compound	system	method	remark	result
neutral Ge–Si bond hydrolysis in Ge(GeH₃)₂(OH)–SiH₃ (SiGe cluster model) in water	3 further explicit waters, in pure water, direct path with no adduct	r2SCAN-D4/SMD//B3LYP-D4	this method missed its lab check	G_rel of the reactant complex (RC) at 25 °C, with the infinitely separated reactants set to zero 12.0 kJ/mol; activation free energy with respect to the isolated reactants at 25 °C (Ge–Si scission with Ge–O formation and H transfer) 162.8 kJ/mol; Gibbs free energy of the product complex relative to the separated reactants at 25 °C 3.8 kJ/mol
wurtzite GaN doped with 41.7% Sc on the cation sites	(0001) film at -1% biaxial strain, one quasi-random Ga28Sc20N48 cell	r2SCAN+rVV10	not checked against measurements	thickness-mode electromechanical coupling coefficient kt² 8.8 %